Simulation summary

When a Mo self-adatom on Mo(110) with 25 at.% Ge in the outermost layer is calculated with transition-state theory on PBEsol with r2SCAN+rVV10's prefactor (remark: not checked against measurements; the added element's arrangement is assumed), the per-path rate constant for hopping in the lowest-barrier direction at 25 °C is 0.0013 s⁻¹, the per-path rate constant for hopping in the lowest-barrier direction at 100 °C is 1.4 s⁻¹, the per-path rate constant for hopping in the lowest-barrier direction at 250 °C is 4200 s⁻¹ and the per-path rate constant for hopping in the lowest-barrier direction at 400 °C is 350000 s⁻¹.
We ran transition-state theory on PBEsol with r2SCAN+rVV10's prefactor on a Cu self-adatom on Cu(100) with 25 at.% Ta in the outermost layer (remark: not checked against measurements; the adatom is partly embedded, or the surface buckles under it; the added element's arrangement is assumed) and found that its per-path rate constant for hopping in the lowest-barrier direction at 25 °C is 16 s⁻¹, its per-path rate constant for hopping in the lowest-barrier direction at 100 °C is 3100 s⁻¹, its per-path rate constant for hopping in the lowest-barrier direction at 250 °C is 1.3e+06 s⁻¹ and its per-path rate constant for hopping in the lowest-barrier direction at 400 °C is 3.7e+07 s⁻¹.
When a single Ni adatom on H/Ru(0001) (θ_H = 1 ML in fcc hollows) is calculated with transition-state theory on RPBE with r2SCAN+rVV10's prefactor (remark: the same calculation in r2SCAN+rVV10 missed its lab check on barriers), the per-path rate constant for hopping in the lowest-barrier direction at 25 °C is 2.2e+06 s⁻¹, the per-path rate constant for hopping in the lowest-barrier direction at 100 °C is 3.8e+07 s⁻¹, the per-path rate constant for hopping in the lowest-barrier direction at 250 °C is 9.6e+08 s⁻¹ and the per-path rate constant for hopping in the lowest-barrier direction at 400 °C is 5.7e+09 s⁻¹.
When a single Ru adatom on one layer of pseudomorphic Rh on Ir(111) is calculated with transition-state theory on PBEsol with r2SCAN+rVV10's prefactor (remark: not checked against measurements; the added element's arrangement is assumed), the per-path rate constant for hopping in the lowest-barrier direction at 25 °C is 1.2e+08 s⁻¹, the per-path rate constant for hopping in the lowest-barrier direction at 100 °C is 8.6e+08 s⁻¹, the per-path rate constant for hopping in the lowest-barrier direction at 250 °C is 7.9e+09 s⁻¹ and the per-path rate constant for hopping in the lowest-barrier direction at 400 °C is 2.7e+10 s⁻¹.
When a Rh self-adatom on Rh(111) with 25 at.% Cr in the outermost layer is calculated with transition-state theory on r2SCAN+rVV10 with PBEsol's prefactor (remark: not checked against measurements; the program warned about an electronic state; the added element's arrangement is assumed), the per-path rate constant for hopping in the lowest-barrier direction at 25 °C is 6e+08 s⁻¹, the per-path rate constant for hopping in the lowest-barrier direction at 100 °C is 3.1e+09 s⁻¹, the per-path rate constant for hopping in the lowest-barrier direction at 250 °C is 2e+10 s⁻¹ and the per-path rate constant for hopping in the lowest-barrier direction at 400 °C is 5.5e+10 s⁻¹.
When a single Co adatom on a 3% biaxially compressed Co(0001) surface is calculated with transition-state theory on r2SCAN+rVV10 with RPBE's prefactor (remark: not checked against measurements; only a scale, as the barrier is under 3 kT), the per-path rate constant for hopping in the lowest-barrier direction at 25 °C is 3.9e+11 s⁻¹, the per-path rate constant for hopping in the lowest-barrier direction at 100 °C is 5.6e+11 s⁻¹, the per-path rate constant for hopping in the lowest-barrier direction at 250 °C is 8.6e+11 s⁻¹ and the per-path rate constant for hopping in the lowest-barrier direction at 400 °C is 1.1e+12 s⁻¹.
We ran transition-state theory on PBEsol on a single Ru adatom on a pseudomorphic Ru overlayer one atomic layer thick on Ta(110) (remark: not checked against measurements; the adatom is partly embedded, or the surface buckles under it; the clean slab's structure differs between functionals; the added element's arrangement is assumed; the prefactor is assumed, and may be tenfold off) and found that its per-path rate constant for hopping in the lowest-barrier direction at 25 °C is 38000 s⁻¹, its per-path rate constant for hopping in the lowest-barrier direction at 100 °C is 2.1e+06 s⁻¹, its per-path rate constant for hopping in the lowest-barrier direction at 250 °C is 2.3e+08 s⁻¹ and its per-path rate constant for hopping in the lowest-barrier direction at 400 °C is 3.2e+09 s⁻¹.
We ran transition-state theory on rev-vdW-DF2 with r2SCAN+rVV10's prefactor on a single W adatom on TiN(111) with 1 ML of O occupying the sites of the next N layer (remark: the same calculation in r2SCAN+rVV10 missed its lab check on barriers; an idealized termination) and found that its per-path rate constant for hopping in the lowest-barrier direction at 25 °C is 4.4e-12 s⁻¹, its per-path rate constant for hopping in the lowest-barrier direction at 100 °C is 3e-07 s⁻¹, its per-path rate constant for hopping in the lowest-barrier direction at 250 °C is 0.097 s⁻¹ and its per-path rate constant for hopping in the lowest-barrier direction at 400 °C is 110 s⁻¹.